DFT results

Q: What does DFT (PBE) give for RbCuHfN2 (P-4m2)?
A: The cell length a is 3.776 Å and the lattice constant c is 6.608 Å.

Task: estimate the PET-OMat-S (machine-learned potential) result for a neutral missing nitrogen atom (site 8 of 8) in HfSi2N4 (Pm) (28-atom cell, from the pure elements).
Answer: defect formation energy 4.43 eV